{"formula": "MoCl5 adsorption on Si(100)-2×1 with a single H on each atom of every dimer", "case": "molecular adsorption, coverage 0.85 nm⁻²", "xc": "r2SCAN+rVV10", "remark": "the gap nearly closes, so it's sensitive to the cell and method", "shortest bond from adsorbate Mo to surface H [Å]": 1.96, "largest change in Mo-Cl bond length on adsorption [Å]": 0.077}